Simulation summary

| crystal | space group | system | theory | remark | result |
|---|---|---|---|---|---|
| Ga7AlP8 | P-4m2 | +2.4% biaxial strain in the (001) plane, other dimensions held | MACE-MPA-0 (machine-learned potential) | - | energy relative to the unstrained cell 13.39 meV/atom; mean in-plane stress, positive in tension 4.109 GPa |
| Ga$_3$InS$_4$ | No. 156 | uniaxial [1$\bar{1}$00] strain of -3% | LDA | - | energy relative to the unstrained cell 5.958 meV/atom; uniaxial stress, positive in tension -2.966 GPa |
| ReCrSr$_2$O$_6$ | No. 225 | biaxial ε$_∥$ = -1.5%, (111) plane | CHGNet 0.3.0 (machine-learned potential) | - | energy relative to the unstrained cell 3.780 meV/atom; mean in-plane stress, positive in tension -3.212 GPa |
| Ga$_6$TeSe$_2$S$_3$ | - | 2D sheet, uniaxially strained by +1.6% along a shortest lattice vector, transverse dimensions unchanged | PBEsol | - | energy relative to the unstrained cell 1.538 meV/atom; uniaxial stress, positive in tension 1.123 N/m |
| Ti$_2$ZrBa$_3$O$_9$ | No. 25 | [010]–[100] shear strain: +3.38% | PBE | doubtful: the cell may not be fully relaxed | energy relative to the unstrained cell 5.073 meV/atom; shear stress 3.428 GPa |
| Pb$_7$GeO$_8$ | No. 8 | biaxial ε$_∥$ = -2%, (001) plane | rev-vdW-DF2 | - | energy relative to the unstrained cell 4.999 meV/atom; mean in-plane stress, positive in tension -2.059 GPa |
| Si$_3$C$_2$Ge | No. 119 | (001) biaxial strain, ε$_∥$ = -4.5%, ε$_⊥$ = 0 | PET-OMAD-S (machine-learned potential) | - | energy relative to the unstrained cell 57.56 meV/atom; mean in-plane stress, positive in tension -16.90 GPa |
| willemite-II Si$_3$N$_4$ | - | uniaxial [001] strain of +1.5% | non-SCC DFTB (tight binding) | - | energy relative to the unstrained cell 1.918 meV/atom; uniaxial stress, positive in tension 4.383 GPa |
| wurtzite MgTe | P63mc | +2.4% uniaxial strain along [0001], other dimensions held | MACE-MPA-0 (machine-learned potential) | - | energy relative to the unstrained cell 3.889 meV/atom; uniaxial stress, positive in tension 1.489 GPa |
| MnSnTa2O8 | C2/m | +2.4% biaxial strain in the (100) plane, other dimensions held | PET-OMat-S (machine-learned potential) | - | energy relative to the unstrained cell 8.263 meV/atom; mean in-plane stress, positive in tension 3.454 GPa |
| AlIn$_5$P$_4$As$_2$ | No. 156 | biaxial ε$_∥$ = -2%, (0001) plane | r2SCAN | - | energy relative to the unstrained cell 9.713 meV/atom; mean in-plane stress, positive in tension -3.112 GPa |
| rock-salt LiCl | Fm-3m | -2% uniaxial strain along [111] | PET-MAD-S 1.6 (machine-learned potential) | - | energy relative to the unstrained cell 1.275 meV/atom; uniaxial stress, positive in tension -1.225 GPa |
| HgMgSe$_2$ | No. 6 | (001) biaxial strain, ε$_∥$ = +1%, ε$_⊥$ = 0 | PET-OMat-S+D3(BJ) (machine-learned potential) | - | energy relative to the unstrained cell 1.852 meV/atom; mean in-plane stress, positive in tension 1.046 GPa |
| BiTeCl | No. 186 | uniaxial [0001] strain of +1.5% | LDA | - | energy relative to the unstrained cell 0.209 meV/atom; uniaxial stress, positive in tension 0.306 GPa |
| Ga$_2$In$_5$P$_4$As$_3$ | No. 160 | (11$\bar{2}$0) biaxial strain, ε$_∥$ = +3%, ε$_⊥$ = 0 | GFN1-xTB (tight binding) | - | energy relative to the unstrained cell 19.75 meV/atom; mean in-plane stress, positive in tension 3.869 GPa |
| TaCuS$_3$ | No. 62 | (001) biaxial strain, ε$_∥$ = +2%, ε$_⊥$ = 0 | SevenNet-0 (machine-learned potential) | - | energy relative to the unstrained cell 4.496 meV/atom; mean in-plane stress, positive in tension 1.704 GPa |
| zincblende SiC | - | uniaxial [001] strain of -2.4% | GFN1-xTB (tight binding) | - | energy relative to the unstrained cell 4.944 meV/atom; uniaxial stress, positive in tension -5.753 GPa |
| Hg$_2$Cd$_2$S$_3$Se | No. 156 | (10$\bar{1}$0) biaxial strain, ε$_∥$ = +2%, ε$_⊥$ = 0 | Stillinger-Weber (force field) | - | energy relative to the unstrained cell 9.035 meV/atom; mean in-plane stress, positive in tension 2.717 GPa |
| 2H-GaSb | - | (10$\bar{1}$0) biaxial strain, ε$_∥$ = -3%, ε$_⊥$ = 0 | r2SCAN | - | energy relative to the unstrained cell 23.97 meV/atom; mean in-plane stress, positive in tension -4.689 GPa |
| TiO$_2$ | No. 152 | +1.6% [1$\bar{1}$00] uniaxial strain, lateral dimensions fixed | Buckingham (force field) | - | energy relative to the unstrained cell 1.526 meV/atom; uniaxial stress, positive in tension 1.426 GPa |
| Hf$_3$PbSr$_2$O$_9$ | No. 123 | [100]–[001] shear strain: +3.6% | PBE | - | energy relative to the unstrained cell 4.502 meV/atom; shear stress 2.822 GPa |
| antifluorite PtK$_2$Br$_6$ | - | [110]–[001] shear strain: +2.4% | PET-OMat-S (machine-learned potential) | - | energy relative to the unstrained cell -2.922 meV/atom; shear stress 0.074 GPa |
| Ga$_4$CaO$_7$ | No. 15 | uniaxial [001] strain of -2% | PET-MAD-S 1.6 (machine-learned potential) | - | energy relative to the unstrained cell 2.591 meV/atom; uniaxial stress, positive in tension -3.023 GPa |
| Al2PAs | R3m | +0.5% biaxial strain in the (0001) plane | GFN1-xTB (tight binding) | - | energy relative to the unstrained cell 0.485 meV/atom; mean in-plane stress, positive in tension 0.717 GPa |
| wurtzite CdSe | - | biaxial ε$_∥$ = -2.4%, (0001) plane | PET-OMAD-S (machine-learned potential) | - | energy relative to the unstrained cell 8.237 meV/atom; mean in-plane stress, positive in tension -2.003 GPa |
| VInLi$_4$O$_6$ | No. 8 | biaxial ε$_∥$ = -0.5%, (001) plane | PBEsol | - | energy relative to the unstrained cell 0.231 meV/atom; mean in-plane stress, positive in tension -0.449 GPa |
| LuYLa$_2$O$_6$ | No. 156 | biaxial ε$_∥$ = -2%, (0001) plane | SevenNet-l3i5 (machine-learned potential) | - | energy relative to the unstrained cell 8.973 meV/atom; mean in-plane stress, positive in tension -4.944 GPa |
| NiPdCoMn | No. 47 | (100) biaxial strain, ε$_∥$ = -3%, ε$_⊥$ = 0 | PET-OMat-S (machine-learned potential) | - | energy relative to the unstrained cell 21.59 meV/atom; mean in-plane stress, positive in tension -9.200 GPa |
| GaB2P3 | Cmc21 | -1.2% biaxial strain in the (100) plane | PBEsol | - | energy relative to the unstrained cell 4.687 meV/atom; mean in-plane stress, positive in tension -4.231 GPa |
| AlInN$_2$ | No. 156 | biaxial ε$_∥$ = +1.6%, (0001) plane | WC | - | energy relative to the unstrained cell 6.237 meV/atom; mean in-plane stress, positive in tension 4.657 GPa |
| NiCo$_3$Si$_8$ | No. 221 | uniaxial [001] strain of +0.8% | GFN1-xTB (tight binding) | - | energy relative to the unstrained cell 0.080 meV/atom; uniaxial stress, positive in tension 0.224 GPa |
| AlGaInP$_3$ | No. 156 | biaxial ε$_∥$ = -1%, (0001) plane | PET-OMAD-S+D3(BJ) (machine-learned potential) | - | energy relative to the unstrained cell 2.149 meV/atom; mean in-plane stress, positive in tension -1.641 GPa |